Sc3AsTe2 in C2/c, (010) surface, 18.0 Å film by HSE06 => calculated band gap E_g 0.00 eV
GaAl2PSb2 in Imm2 by GW (G0W0@HSE06) => calculated band gap E_g 1.37 eV
In2SnSe(110) in I-42d, No. 122, t_film = 9.0 Å by LDA => calculated band gap E_g 0.55 eV
NaFeH3(11-20) in P6_3/mmc, No. 194, t_film = 10.0 Å by TASK => calculated band gap E_g 0.00 eV
HfTiZnGa(100) in I-4m2, No. 119, t_film = 8.2 Å by HSE06 => calculated band gap E_g 0.00 eV
Au4InSb3 in Cmmm by SOGGA => calculated band gap E_g 0.00 eV
W2Pt4Ni3, (100)-oriented film, thickness ≈ 8 Å, indices referred to the ordered cell, Pd substituted for the outermost Ni by HSE06 => calculated band gap E_g 0.00 eV
RuCu2Al3 in P4/mmm, (101) surface, 14.2 Å film by r²SCAN => calculated band gap E_g 0.00 eV
CoNi4 in I4/m by HISS => calculated band gap E_g 0.00 eV
TlCuBiCl6 in C2, (100) surface, 3.5 Å film by PBEsol => calculated band gap E_g 0.42 eV
Rb2TeAt6(101) in I4/m, No. 87, t_film = 6.7 Å by HSEsol => calculated band gap E_g 2.06 eV
Ir3Si in I4/mcm, (101) surface, 8.7 Å film by r²SCAN+SOC => calculated band gap E_g 0.00 eV
Ta5W4Zn(101) in P4/mmm, No. 123, t_film = 6.3 Å by HSE06 => calculated band gap E_g 0.00 eV
La3GeS2(010) in Immm, No. 71, t_film = 8.9 Å by HSE06 => calculated band gap E_g 0.00 eV
Li2UBr6 in P-31c, No. 163 by HISS (remark: not the ground state; doubtful) => calculated band gap E_g 4.12 eV
CaMgAg4Au in I-4m2, No. 119 by HSE06 => calculated band gap E_g 0.00 eV
Ir2CuPd in F222, No. 22 by HSE06 => calculated band gap E_g 0.00 eV
AlB2P2As in I-4m2, No. 119 by HSE06 => calculated band gap E_g 1.35 eV
SrRu2SiP(100) in I4mm, No. 107, t_film = 4.1 Å by HSE06 => calculated band gap E_g 0.00 eV
SrMgGe(100) in Pnma, No. 62, t_film = 15.5 Å by optPBE-vdW => calculated band gap E_g 0.00 eV
Y3Se2 in R-3c, (10-11) surface, 8.5 Å film by HISS => calculated band gap E_g 0.00 eV
AlN in Fm-3m, No. 225 by GW (G0W0@r²SCAN) => calculated band gap E_g 6.70 eV; vs experiment: AlN (wurtzite, P63mc): band gap 6.2 eV (298 K)
Ru4GeSi3(110) in P4/mmm, No. 123, t_film = 4.1 Å by HSE06 => calculated band gap E_g 0.00 eV
Cu2ZnSnSe4 in Fmm2, No. 42 by LAK => calculated band gap E_g 0.21 eV; vs experiment: Cu2ZnSnSe4 (I-4): band gap 1.0 eV (direct)
SnSe5 in C2/m, No. 12 by r²SCAN => calculated band gap E_g 0.56 eV
TiNb2Ga4(101) in I4/mmm, No. 139, t_film = 8.4 Å by HSE06 => calculated band gap E_g 0.00 eV
Sr2CN2F2(11-20) in P-3m1, No. 164, t_film = 8.0 Å by HISS => calculated band gap E_g 4.27 eV
RuCo2Ni(11-20) in R3m, No. 160, t_film = 5.1 Å by r²SCAN => calculated band gap E_g 0.00 eV
RuCuZn2(10-10) in R-3m, No. 166, t_film = 7.7 Å by PBEsol => calculated band gap E_g 0.00 eV
LaSeO3F in P21/m by HSE06 => calculated band gap E_g 5.84 eV
CoPtSe4 in P2/m, No. 10, isolated sheet, 1L by LDA (VWN) => calculated band gap E_g 0.00 eV
Ni4Zn in R-3m by r²SCAN => calculated band gap E_g 0.00 eV